DFT results

Within r2SCAN on rescaled RPBE geometries, the F interstitial in cobalt (space group P6₃/mmc, No. 194) (ferromagnetic, p(F₂) = 1 bar, assuming no compound formation) (remark: not checked against measurements; this functional tends to overestimate metals' moments) is found to have a log10 of the solubility in F atoms per host atom (100 °C) of -17.6, a log10 of the solubility in F atoms per host atom (400 °C) of -11.5 and a log10 of the solubility in F atoms per host atom (800 °C) of -8.7. Interstitial F in ZrSi2 (space group Cmcm) (under 1 bar each of HF and H2, if no compound forms) was studied in r2SCAN+rVV10 on rescaled r2SCAN geometries (remark: not checked against measurements), where its log10 of the solubility in F atoms per host atom (100 °C) equals -29.2, its log10 of the solubility in F atoms per host atom (400 °C) equals -18.3 and its log10 of the solubility in F atoms per host atom (800 °C) equals -13.2. The F interstitial in ruthenium dioxide (space group P4₂/mnm, No. 136) (p(F₂) = 1 bar, compound formation neglected) was studied in DFT (r2SCAN) (remark: not checked against measurements; run without spin, though r2SCAN would give the crystal moments), where its log10 of the solubility in F atoms per host atom (100 °C) equals -28.0, its log10 of the solubility in F atoms per host atom (400 °C) equals -17.2 and its log10 of the solubility in F atoms per host atom (800 °C) equals -12.1. The F interstitial in niobium diboride (space group P6/mmm, No. 191) (p(F₂) = 1 bar, compound formation neglected) was studied in DFT (r2SCAN) (remark: not checked against measurements; the real crystal is probably full of vacancies, unlike this ideal one), where its log10 of the solubility in F atoms per host atom (100 °C) equals -49.5, its log10 of the solubility in F atoms per host atom (400 °C) equals -29.5 and its log10 of the solubility in F atoms per host atom (800 °C) equals -20.1. The F interstitial in molybdenum disilicide (space group I4/mmm, No. 139) (in equilibrium with HF and H₂ at 1 bar each, compound phases excluded) was studied in RPBE on rescaled r2SCAN geometries (remark: not checked against measurements), where its log10 of the solubility in F atoms per host atom (100 °C) equals -77.8, its log10 of the solubility in F atoms per host atom (400 °C) equals -45.1 and its log10 of the solubility in F atoms per host atom (800 °C) equals -29.8. The F–vacancy complex in vanadium (space group Im-3m, No. 229) (vacancies in thermal equilibrium, F₂ partial pressure of 1 bar, neglecting compound formation) was studied in PBEsol on rescaled r2SCAN geometries (remark: not checked against measurements; run without spin, though r2SCAN would give the crystal moments; beyond the dilute limit, so only a formal value), where its log10 of the solubility in F atoms per host atom (100 °C) equals 8.5, its log10 of the solubility in F atoms per host atom (400 °C) equals 3.2 and its log10 of the solubility in F atoms per host atom (800 °C) equals 0.7.